Calculated properties

Crystal  Case  Functional  Remark  Result
Ag at the coincidence interface of Ir(111) with Si-terminated 3C-SiC(111)  one solute atom per 0.77 nm², matched at 4:3 surface cells, rotated by 30°, SiC strained by 1.9% and 1.9%  r2SCAN  not checked against measurements; an idealized interface, with no sites tried inside the SiC; the conductor would break within itself first; includes a transfer of charge that parted faces wouldn't have  free-surface segregation energy of a solute from a substitutional site in bulk Ir to the SiC fracture surface (negative if bound) -1.36 eV
Ta at the Σ3 (111)[1-10] symmetric tilt grain boundary in fcc Ir  one solute atom per 0.77 nm²  r2SCAN  not checked against measurements  surface segregation energy from a substitutional site in bulk Ir, solute at its most stable site on either fracture surface (negative if bound) -0.44 eV